First-principles data

* reaction chd* → cyclo[CH2CHCHCHCHCH]* + H* on Ru(0001) precovered with 1.9 (MeCp) per nm², 1.59 nm² cell, chd: 1,3-cyclohexadiene: harmonic transition-state theory on RPBE//rev-vdW-DF2 (remark: any barrier to entering the layer is left out; may be too fast, as any rise to the separated fragments isn't counted) log10 of the reactive uptake coefficient at 300 °C, excluding site blocking by the layer -6.3
* reaction Mo(CH2CHCH2)Cp(CO)2* → Mo(cyclo[CCHCHCHCH])(CH2CHCH2)(CO)2* + H* on Mo(321) precovered with 10.8 H per nm², 1.67 nm² cell: harmonic transition-state theory on RPBE//rev-vdW-DF2 (remark: the barrier may be too high, as the path starts above the reactants' lowest state; the barrier may be too low, as DFT didn't follow the whole path; may be too fast, as any rise to the separated fragments isn't counted) log10 of the reactive uptake coefficient at 300 °C, excluding site blocking by the layer -14.9